Simulation summary

Calculations on Cs2TaOCl5 in I4mm with LDA yield a hole mass (harmonic mean over directions) of 1.308 m_e. With v2-sregTM, we obtain for half-Heusler TiIrSb a hole mass (harmonic mean over directions) of 0.590 m_e. Calculations on ordered Ga0.4Al0.6P0.8As0.2 in Imm2 with r2SCAN+D4 yield a hole mass (harmonic mean over directions) of 0.292 m_e. With HSE06, we obtain for KAgAl2S4 in I-42m (remark: doubtful) a hole mass (harmonic mean over directions) of 2.076 m_e. With PBEsol, we obtain for SrSnSe2 in R-3m a hole mass (harmonic mean over directions) of 0.297 m_e, a shear modulus (Hill average) of 27.49 GPa, a Young's modulus (Hill average) of 69.70 GPa, an elastic constant C11 of 82.47 GPa and an elastic constant C12 of 25.31 GPa. With r2SCAN, we obtain for ScGaAlN3 in I4mm a hole mass (harmonic mean over directions) of 0.361 m_e. Calculations on Be2Zn3S2Se3 in R3m with PBEsol yield a hole mass (harmonic mean over directions) of 0.347 m_e. Calculations on ordered Sn0.25Ge0.25Si0.5O2 in Cmm2 with mTASK yield a hole mass (harmonic mean over directions) of 1.393 m_e. Calculations on Ag2HgSnS2TeSe in Cm with HSE06 yield a hole mass (harmonic mean over directions) of 0.212 m_e and an energy of mixing from Ag2HgSnS2Se2 and Ag2HgSnS2Te2 in the Fmm2 structure of -0.376 meV/atom. Calculations on ordered Rb1.5K1.5TeF in Fmmm with r2SCAN+D3(BJ)-ATM yield a hole mass (harmonic mean over directions) of 0.692 m_e and a highest zone-centre vibration of the computed cell of 245.2 cm⁻¹. Calculations on AgCd2InSe4 in I-42m with OFR2 yield a hole mass (harmonic mean over directions) of 0.145 m_e. With r2SCAN+D3(BJ), we obtain for GaPOSeS2 in P1 (remark: doubtful) a hole mass (harmonic mean over directions) of 1.372 m_e. With r2SCAN, we obtain for barium aluminum tantalate (Ba2AlTaO6) in P4/mmm (remark: doubtful) a hole mass (harmonic mean over directions) of 1.454 m_e. With LAK, we obtain for KHBr2 in I4/mcm a hole mass (harmonic mean over directions) of 1.066 m_e. With r2SCAN, we obtain for Nb2FeNiSn2 in I-42d a hole mass (harmonic mean over directions) of 1.945 m_e. With PBEsol, we obtain for ordered NaAgBr1.5I0.5 in C2 a hole mass (harmonic mean over directions) of 1.383 m_e, a shear modulus (Hill average) of 2.64 GPa, a Young's modulus (Hill average) of 7.55 GPa, a highest zone-centre vibration of the computed cell of 174.8 cm⁻¹, an energy of mixing from Ag4Br3I and Na4Br3I in the I-42m structure of -2.535 meV/atom and a Poisson's ratio (Hill average) of 0.429. With r2SCAN+D3(BJ), we obtain for diphosphorus trisulfide (P2S3) in P-1 a hole mass (harmonic mean over directions) of 1.098 m_e, a shear modulus (Hill average) of 7.37 GPa, a Young's modulus (Hill average) of 19.61 GPa, a highest zone-centre vibration of the computed cell of 492.7 cm⁻¹ and a Poisson's ratio (Hill average) of 0.330. With HSE06, we obtain for ordered PbS0.5Se0.25Te0.25 in R3m (remark: doubtful) a hole mass (harmonic mean over directions) of 0.125 m_e. With PBEsol, we obtain for Al2BPAs2 in P3m1 a hole mass (harmonic mean over directions) of 0.237 m_e, a shear modulus (Hill average) of 45.61 GPa, a Young's modulus (Hill average) of 116.1 GPa, an elastic constant C11 of 137.7 GPa and an elastic constant C12 of 51.16 GPa. With WC, we obtain for CsK2F3 in P-3m1 (remark: doubtful) a hole mass (harmonic mean over directions) of 4.787 m_e. Calculations on ordered Zn0.2Cd0.8S0.2Se0.2Te0.6 in Cm with HSE06 (remark: doubtful) yield a hole mass (harmonic mean over directions) of 0.259 m_e. Calculations on AlPSSe3 in P1 with LDA (remark: doubtful) yield a hole mass (harmonic mean over directions) of 0.818 m_e. Calculations on La2InFeO6 in R-3 with PBEsol+SOC (remark: not the ground state; doubtful) yield a hole mass (harmonic mean over directions) of 1.048 m_e. Calculations on LuH2Se2Cl in P21/m with mBJ (remark: doubtful) yield a hole mass (harmonic mean over directions) of 0.822 m_e. Calculations on LiKSTe4 in I-4 with r2SCAN yield a hole mass (harmonic mean over directions) of 0.870 m_e. Calculations on ordered LaCN2I0.5Br0.5 in Pm with r2SCAN (remark: doubtful) yield a hole mass (harmonic mean over directions) of 0.801 m_e. Calculations on Cd4Hg2S3Te3 in Cm with HISS yield a hole mass (harmonic mean over directions) of 0.270 m_e. With MS1, we obtain for Ag2GeCdCl6 in R3 a hole mass (harmonic mean over directions) of 1.724 m_e. Calculations on ordered Rb0.5Li0.5I in Cmcm with r2SCAN+D3(BJ) (remark: doubtful) yield a hole mass (harmonic mean over directions) of 0.884 m_e. With r2SCAN, we obtain for ordered Mg0.4Hg0.4Zn0.2S in Cm (remark: doubtful) a hole mass (harmonic mean over directions) of 0.482 m_e. With HLE16, we obtain for ordered Hg0.5Cd0.5S0.5Se0.5 in R3m a hole mass (harmonic mean over directions) of 0.328 m_e. Calculations on Mg3In2O6 in R3m with PBEsol (remark: doubtful) yield a hole mass (harmonic mean over directions) of 2.423 m_e.